{"compound": "BaMn3Ge2", "space_group": "P63/mmc, #194", "method": "r²SCAN", "elastic stiffness constant C11 [GPa]": 105, "elastic stiffness constant C12 [GPa]": 54.7, "elastic stiffness constant C13 [GPa]": 24.8, "elastic stiffness constant C33 [GPa]": 103, "elastic stiffness constant C44 [GPa]": 34.5}